DFT results

Q: What does r2SCAN+rVV10 give for atomic O adsorbed on bare diamond(100), with symmetric dimers (2×1) (adsorbate surface density 0.99 × 10¹⁸ m⁻²)?
A: The adsorption-induced deformation energy of the surface is 0.09 eV.

Task: estimate the r2SCAN+rVV10 result for bare m-HfO2(001) with adsorbed B2H6 (molecular adsorbate, areal density 0.95 nm⁻²) (remark: the surface is metastable, as it has a lower form; at best metastable, as a reacted form is lower in r2SCAN+rVV10; a bond of the surface opens).
Answer: adsorption-induced deformation energy of the surface 0.30 eV, adsorbate contribution to the deformation energy 0.09 eV, interaction energy (E_int) of the distorted fragments, adsorbate and surface -1.30 eV and non-local van der Waals contribution to the adsorption energy -0.27 eV

Q: What does r2SCAN+rVV10 give for SiMe3(NMe2) adsorbed on GaAs(100)-(2×2), ending in As dimers with one H each (molecular adsorbate, areal density 0.78 nm⁻²) (remark: at best metastable, as a reacted form is lower in r2SCAN+rVV10)?
A: The adsorption-induced deformation energy of the surface is 0.03 eV, the adsorbate contribution to the deformation energy is 0.01 eV, the interaction energy (E_int) of the distorted fragments, adsorbate and surface is -0.68 eV and the non-local van der Waals contribution to the adsorption energy is -0.41 eV.

Q: What does r2SCAN+rVV10 give for OH adsorbed on α-cristobalite SiO2(101) with 4.9 Si-H per nm² (coverage 0.61 per nm², intact) (remark: at best metastable, as a reacted form is lower in r2SCAN+rVV10)?
A: The adsorption-induced deformation energy of the surface is 0.01 eV, the adsorbate contribution to the deformation energy is 0.00 eV, the interaction energy (E_int) of the distorted fragments, adsorbate and surface is -0.15 eV, the non-local van der Waals contribution to the adsorption energy is -0.06 eV, the change in zero-point vibrational energy on adsorption is 0.03 eV and the top harmonic vibrational wavenumber of the adsorbate is 3674 cm⁻¹.

Q: What does r2SCAN+rVV10 give for MeOH adsorbed on fluorinated bixbyite In2O3(111), with 10.1 F per nm² (molecular adsorbate, areal density 0.56 nm⁻²) (remark: one of several forms of this termination)?
A: The adsorption-induced deformation energy of the surface is 0.26 eV, the adsorbate contribution to the deformation energy is 0.04 eV, the interaction energy (E_int) of the distorted fragments, adsorbate and surface is -1.69 eV, the non-local van der Waals contribution to the adsorption energy is -0.21 eV, the change in zero-point vibrational energy on adsorption is 0.09 eV and the top harmonic vibrational wavenumber of the adsorbate is 3500 cm⁻¹.

Task: estimate the r2SCAN+rVV10 result for Si(OEt)4 adsorbed on fluorinated bixbyite Y2O3(111), with 3.1 bridging F per nm² (molecular adsorbate, areal density 0.52 nm⁻²).
Answer: adsorption-induced deformation energy of the surface 0.80 eV, adsorbate contribution to the deformation energy 3.80 eV, interaction energy (E_int) of the distorted fragments, adsorbate and surface -7.21 eV and non-local van der Waals contribution to the adsorption energy -0.85 eV

Q: What does r2SCAN+rVV10 give for CH3 on Si(111) whose top Si atoms each carry one H (molecular adsorbate, areal density 0.87 nm⁻²) (remark: at best metastable, as a reacted form is lower in r2SCAN+rVV10; a bond of the surface opens)?
A: The adsorption-induced deformation energy of the surface is 2.10 eV, the adsorbate contribution to the deformation energy is 0.37 eV, the interaction energy (E_int) of the distorted fragments, adsorbate and surface is -2.95 eV, the non-local van der Waals contribution to the adsorption energy is -0.12 eV, the change in zero-point vibrational energy on adsorption is 0.18 eV and the top harmonic vibrational wavenumber of the adsorbate is 3138 cm⁻¹.

Q: What does r2SCAN+rVV10 give for SiMe3Cl adsorbed on TiN(111), with a full layer of F in the places of the next N (molecular adsorbate, areal density 1.08 nm⁻²) (remark: an idealized termination; at best metastable, as a reacted form is lower in r2SCAN+rVV10)?
A: The adsorption-induced deformation energy of the surface is 0.01 eV, the adsorbate contribution to the deformation energy is 0.00 eV, the interaction energy (E_int) of the distorted fragments, adsorbate and surface is -0.36 eV and the non-local van der Waals contribution to the adsorption energy is -0.30 eV.

Q: What does r2SCAN+rVV10 give for SiMe3(NMe2) adsorbed on GaN(10-10), with one NH2 on each top Ga and one H on each top N (molecular adsorbate, areal density 1.01 nm⁻²)?
A: The adsorption-induced deformation energy of the surface is 0.02 eV, the adsorbate contribution to the deformation energy is 0.01 eV, the interaction energy (E_int) of the distorted fragments, adsorbate and surface is -0.64 eV and the non-local van der Waals contribution to the adsorption energy is -0.40 eV.

Q: What does r2SCAN+rVV10 give for NH(CH3)2 adsorbed on clean Ru(10-10) (molecular adsorbate, areal density 1.09 nm⁻²)?
A: The adsorption-induced deformation energy of the surface is 0.02 eV, the adsorbate contribution to the deformation energy is 0.03 eV, the interaction energy (E_int) of the distorted fragments, adsorbate and surface is -1.85 eV and the non-local van der Waals contribution to the adsorption energy is -0.39 eV.

Q: What does r2SCAN+rVV10 give for aniline adsorbed on bare anatase TiO2(001) (molecular adsorbate, areal density 0.78 nm⁻²) (remark: the real surface's reconstruction is left out; the surface is metastable, as it has a lower form; a bond of the surface opens)?
A: The adsorption-induced deformation energy of the surface is 0.58 eV, the adsorbate contribution to the deformation energy is 0.10 eV, the interaction energy (E_int) of the distorted fragments, adsorbate and surface is -2.63 eV and the non-local van der Waals contribution to the adsorption energy is -0.37 eV.